With r2SCAN, we obtain for Cu2AuAgSr2Si4 in C222 a formation energy of -0.4 eV/atom. With PBEsol, we obtain for Ga3AlN4 in Pmm2 a formation energy of -0.8 eV/atom. Calculations on Al2InP2N in Imm2 with PBEsol yield a formation energy of -0.5 eV/atom. Calculations on Cu2NiRh in Pmm2 with HSE06 (remark: doubtful: it includes the strain energy of another functional's geometry) yield a formation energy of 0.0 eV/atom. With HSE06, we obtain for FePt2Ir in Pmmm (remark: not the ground state; doubtful) a formation energy of -0.2 eV/atom. With r2SCAN, we obtain for SnIn in P4/mmm a formation energy of 0.1 eV/atom. With MS-PBEl, we obtain for HfBaAs2 in P63/mmc a formation energy of -1.1 eV/atom. With LDA, we obtain for TlAgCs2F6 in Fm-3m (remark: doubtful: it includes the strain energy of another functional's geometry) a formation energy of -2.2 eV/atom.